r2SCAN on rescaled PBEsol geometries predicts that a free-standing 0.49 nm thick (110) film of cubic Ni (Fm$\bar{3}$m, no. 225) (conduction along [001] at 300 K, 4 atomic planes thick) (remark: not checked against measurements) has a ballistic conductance per width G/W at -0.2 eV relative to the Fermi level of 7.19 G₀/nm, a ballistic conductance per width G/W at -0.1 eV relative to the Fermi level of 7.49 G₀/nm, a ballistic conductance per width G/W at +0.1 eV relative to the Fermi level of 8.54 G₀/nm and a ballistic conductance per width G/W at +0.2 eV relative to the Fermi level of 8.24 G₀/nm.